Simulation summary

| crystal | symmetry | case | experiment | functional | remark | surface energy per unit area [J/m^2] |
|---|---|---|---|---|---|---|
| monoclinic ordered Hf0.5Zr0.5O2 (010) surface | P21/m, no. 11 | slab thickness = 5.4 Å | - | PBEsol | - | 1.79 |
| tetragonal Cu2LaGe2 (100) surface | I4/mmm, no. 139 | slab thickness = 8.4 Å | - | PET-MAD-S 1.6 (machine-learned potential) | - | 1.36 |
| VCoSi | Pnma | (010) surface, 5.3 Å film | - | PBE | - | 3.01 |
| wurtzite gallium arsenide (11-20) surface | - | slab thickness = 4.0 Å | GaAs (F-43m): surface energy 0.87 J/m² ((110) face, fracture energy, fracture experiments) | PBEsol | - | 0.53 |
| LuCrO3 | Pnma | (100) surface, 8.2 Å film | - | PBEsol | not the ground state | 1.69 |
| ε-SnAg3 (100) surface | - | slab thickness = 7.2 Å | - | PET-MAD-S 1.6 (machine-learned potential) | - | 0.72 |
| fluorite-type CoSi2 | Fm-3m | (311) surface, 6.4 Å film | - | PET-OMat-S (machine-learned potential) | - | 1.87 |
| BTaO4 | I41/amd | (110) surface, 4.4 Å film | - | SevenNet-0 (machine-learned potential) | - | 1.28 |
| monoclinic AlGaInSb3 (010) surface | Cm, no. 8 | slab thickness = 6.6 Å | - | r2SCAN | doubtful: it includes the strain energy of another functional's geometry | 0.53 |
| Ag3Al | Pmmn | (100) surface, 4.6 Å film | - | r2SCAN | - | 0.90 |
| SrCo2As2 | I4/mmm | (101) surface, 11.3 Å film | - | PET-OMat-S (machine-learned potential) | - | 0.84 |
| rock-salt lutetium bismuthide (001) surface | Fm-3m, no. 225 | slab thickness = 9.3 Å | - | revPBE | doubtful: it includes the strain energy of another functional's geometry | 0.46 |
| rutile-type ruthenium dioxide (100) surface | - | slab thickness = 11.2 Å | - | MACE-MPA-0 (machine-learned potential) | - | 1.31 |
| LuZr | Cm | (010) surface, 6.6 Å film | - | PBEsol | - | 1.47 |
| monoclinic Ti5HfN6 (100) surface | C2/m, no. 12 | slab thickness = 9.0 Å | - | LDA | - | 3.17 |
| rhombohedral GaAl3As3Bi (11-20) surface | R3m, no. 160 | slab thickness = 8.3 Å | - | PBEsol | - | 0.57 |